First-principles data

When GeAt$_{2}$ (space group P$\bar{3}$m1) is calculated with vdW-DF-cx, the density is 7.36 g/cm³ and the energy above the convex hull of competing phases is -127 meV/atom.